Computed values

Q: What does DFT-r2SCAN give for a (01-12)-oriented surface of InO3Sc (space group R-3, no. 148)?
A: The ionization potential is 5.9 eV.

Q: What does DFT-r2SCAN give for AuInAl (space group F-43m)?
A: The magnetic moment is 0.0 μB/atom.

Task: estimate the r²SCAN+rVV10 result for a (114)-oriented surface of AsBaBiZn (space group I4/mmm, no. 139).
Answer: work function 3.2 eV

Task: estimate the DFT-r2SCAN result for SrVTeO6 (space group P312).
Answer: formation energy -2.2 eV/atom

Task: estimate the isotropic Eliashberg theory in r²SCAN result for rock-salt NbC (space group Fm-3m).
Answer: superconducting temperature by isotropic Eliashberg theory in r2SCAN, with any correction for spin-orbit coupling 16.3 K

Task: estimate the Boltzmann equation in r²SCAN result for scandium orthoaluminate perovskite.
Answer: share of the lattice thermal conductivity that is tunnelling between modes at 300 K by the Boltzmann equation in r2SCAN 5.00 %, ratio of the best direction's lattice thermal conductivity to the worst's at 300 K by the Boltzmann equation in r2SCAN 1.16, lattice thermal conductivity in its worst direction at 300 K by the Boltzmann equation in r2SCAN 11.32 W/(m K), mean width of the phonons, as a share of their frequency, at 300 K by the Boltzmann equation in r2SCAN 1.20 % and mean lattice thermal conductivity in r2SCAN at 300 K 12.1 W/(m K)

Task: estimate the r²SCAN+rVV10 result for RuSeTe (space group P213, no. 198).
Answer: formation energy -0.5 eV/atom

Q: What does Boltzmann equation in r²SCAN, with Se's mass set to 32.1 give for ordered MgSe0.8S0.2 (space group Immm, no. 71) (temperature: 300, mass of: Se, mass: 32.1)?
A: The mean lattice thermal conductivity at 300 K by the Boltzmann equation in r2SCAN, with one element's mass changed is 7.33 W/(m K), the lattice thermal conductivity in its best direction at 300 K by the Boltzmann equation in r2SCAN, with one element's mass changed is 7.45 W/(m K), the lattice thermal conductivity in its worst direction at 300 K by the Boltzmann equation in r2SCAN, with one element's mass changed is 7.09 W/(m K), the ratio of the best direction's lattice thermal conductivity to the worst's at 300 K by the Boltzmann equation in r2SCAN, with one element's mass changed is 1.05, the mean lattice thermal conductivity with one isotope of each element at 300 K by the Boltzmann equation in r2SCAN, with one element's mass changed is 7.46 W/(m K) and the mean width of the phonons, as a share of their frequency, at 300 K by the Boltzmann equation in r2SCAN, with one element's mass changed is 2.42 %.

Task: estimate the DFT-r2SCAN result for AsSiTa (space group P4/nmm, no. 129).
Answer: bulk modulus 169 GPa

Task: estimate the r²SCAN with spin-orbit coupling, by independent particles and with the shift to HSE06's gap, where absorption reaches 1 per μm result for Sr3Ga2O6 (space group I4/mmm) (gap: HSE06, wavelength: 589, thickness: 500) (remark: by direct transitions alone, 0.69 eV above the indirect gap).
Answer: photon energy at which absorption reaches 1 per μm with spin-orbit coupling 3.53 eV

Q: What does isotropic Eliashberg theory in r²SCAN give for hafnium tin carbide MAX phase?
A: The superconducting temperature by isotropic Eliashberg theory in r2SCAN is 0.4 K.

Q: What does DFT-r2SCAN give for the (101) surface of Ca4Au5Ge3 (space group Cm)?
A: The surface energy is 1.0 J/m2.

Task: estimate the DFT-r2SCAN result for CdZn2S3 (space group Cc).
Answer: lattice thermal conductivity in its best direction at 300 K by the Boltzmann equation in r2SCAN 11.21 W/(m K)

Experiment gives Sb2Te1.5Se1.5 (alloy) an optical gap of 0.09 eV (optical properties).
Task: estimate the HSE06+D3 result for ordered Sb2Te1.5Se1.5 (space group Pmc21, no. 26).
Answer: calculated least direct gap 1.17 eV, calculated band gap with spin-orbit coupling 0.82 eV, density 6.43 g/cm³ and energy above competing phases 37 meV/atom

Task: estimate the a photodiode's simulation (drift-diffusion, with HSE06's gap and AMSET on r²SCAN's bands) result for Ag2SnTe4Zn (space group I-4, no. 82).
Answer: photodiode bandwidth 94.20 GHz, bandwidth-efficiency product 94.20 GHz, saturation current density 6066.2 A/cm² and quantum efficiency at 630 nm 100 %

Q: What does Boltzmann equation in r²SCAN, with Te's mass set to 32 give for Dy3Te2Tl (space group Immm, no. 71) (temperature: 300, mass of: Te, mass: 32.0) (remark: without scattering by electrons; metallic, and in good metals electrons carry most of the heat; the lattice part leaves out scattering by electrons, so may be too high)?
A: The lattice thermal conductivity along b at 300 K by the Boltzmann equation in r2SCAN, with one element's mass changed is 20.89 W/(m K) and the lattice thermal conductivity along c at 300 K by the Boltzmann equation in r2SCAN, with one element's mass changed is 6.56 W/(m K).

Task: estimate the DFT-r2SCAN result for the (101) surface of NdPd2Sn2 (space group P4/nmm).
Answer: work function 3.5 eV

Task: estimate the DFT-r2SCAN result for Sr4SeS3 (space group C2/m).
Answer: lattice thermal conductivity in its best direction at 300 K by the Boltzmann equation in r2SCAN 7.14 W/(m K)

Task: estimate the DFT-r2SCAN result for BaMnBiF (space group P4/nmm).
Answer: formation energy -2.0 eV/atom

Task: estimate the DFT-r2SCAN result for a (01-11)-oriented surface of O9Sc2V4 (space group P-3c1, no. 165).
Answer: surface energy 1.5 J/m2

Task: estimate the a model fitted to full electron-phonon transport (PBEsol, on bands fitted to HSE06's) result for ordered Cd0.5Zn0.5Se (space group P-4m2, no. 115).
Answer: best power factor with electrons, as a mean over directions, by a model fitted to full matrix elements 5.6 μW/(cm K²)

In the lab, O7S3Si2Y4 (I41/amd) shows a band gap of 3.6 eV (approximate).
Task: estimate the DFT-HSE06 result for O7S3Si2Y4 (space group I41/amd, no. 141).
Answer: calculated least direct gap 3.53 eV

Task: estimate the DFT-r2SCAN result for a (121)-oriented surface of PrGaO3 (praseodymium orthogallate) (space group Pnma, no. 62).
Answer: surface energy 1.3 J/m2

In the lab, TiNi (Pm-3m) shows a Young's modulus of 83 GPa (austenite, approximate value). In the lab, TiNi (phase not stated) shows a shear modulus of 27 GPa (parent (austenite) phase).
Q: What does DFT-r2SCAN give for B2 TiNi (space group Pm-3m)?
A: The shear modulus is 35 GPa and the Young's modulus is 97 GPa.

Q: What does DFT-r2SCAN give for ScNi3Si2 (space group C2/m) (remark: the magnetic order is undecided)?
A: The largest atomic moment is 0.17 μB, the magnetisation is 0.03 T, the size of the spin polarisation at Fermi level is 5 % and the lead of parallel spins over the best other order is 3 meV per magnetic atom.

Q: What does r²SCAN+rVV10 give for Sb3TeY4 (space group Pmmm, no. 47)?
A: The bulk modulus is 67 GPa.

Q: What does DFT-r2SCAN give for InLuPd (space group P-62m, no. 189)?
A: The shear modulus is 38 GPa and the Young's modulus is 102 GPa.

Q: What does DFT-r2SCAN give for Ge3Ir2Te3 (space group R-3, no. 148)?
A: The volume is 23 Å³/atom.

Q: What does DFT-r2SCAN give for GaMn2V (space group Fm-3m, no. 225)?
A: The bulk modulus is 103 GPa.

Q: What does Boltzmann equation in r²SCAN, with O's mass set to 64 give for Hf6NO (space group R-3, no. 148) (temperature: 300, grain: 20, mass of: O, mass: 64.0) (remark: without scattering by electrons; metallic, and in good metals electrons carry most of the heat; the lattice part leaves out scattering by electrons, so may be too high)?
A: The mean lattice thermal conductivity at 300 K by the Boltzmann equation in r2SCAN, with one element's mass changed is 11.62 W/(m K), the lattice thermal conductivity in its best direction at 300 K by the Boltzmann equation in r2SCAN, with one element's mass changed is 13.15 W/(m K), the lattice thermal conductivity in its worst direction at 300 K by the Boltzmann equation in r2SCAN, with one element's mass changed is 10.85 W/(m K), the ratio of the best direction's lattice thermal conductivity to the worst's at 300 K by the Boltzmann equation in r2SCAN, with one element's mass changed is 1.21, the mean lattice thermal conductivity with one isotope of each element at 300 K by the Boltzmann equation in r2SCAN, with one element's mass changed is 11.84 W/(m K) and the lattice thermal conductivity along a at 300 K by the Boltzmann equation in r2SCAN, with one element's mass changed is 10.85 W/(m K).

Q: What does DFT-HSE06 give for CdGeS4Tl2 (space group I-42m, no. 121)?
A: The formation energy is -0.5 eV/atom.

Task: estimate the DFT-r2SCAN result for a (116)-oriented surface of As3Pd4Sr2 (space group I-4m2, no. 119).
Answer: work function 3.8 eV